bare TiN(100), MoCl5 adsorbed on a full inhibitor layer of benzaldehyde (bound by benzaldehyde → benzaldehyde*; 2.2 per nm²), 1.78 nm² cell by r2SCAN+rVV10 → nearest-neighbour distance from the molecule's Cl to surface Ti 2.46 Å, h(Mo) of the precursor above the uppermost heavy atom of the unperturbed layer 0.2 Å, Bader net charge of the adsorbate -1.50 e